{"compound": "low-density a-InGaZnO4 (ρ = 5.24 g/cm³)", "system": "O atom (bonded to 3 In and 1 Ga; 3.04 Å from the defect) (the lower in shift of 2 such) at an O vacancy holding one H (charge +1; as H on metal; the missing O was bonded to 2 Ga and 1 Zn; nearest metals Ga at 1.8 Å, Ga at 2.1 Å, Zn at 2.7 Å, In at 3.6 Å and In at 3.9 Å)", "method": "r2SCAN meta-GGA", "remark": "not checked against measurements; a learned potential made the glass; without the cell's charged background, about 0.2 eV higher per unit of positive charge; with the core hole its sign may differ", "initial-state O 1s core-level binding energy shift relative to the O average in the defect-free film [eV]": 0.23, "O 1s binding energy shift without final-state effects, relative to the same atom in the absence of the defect [eV]": 0.26}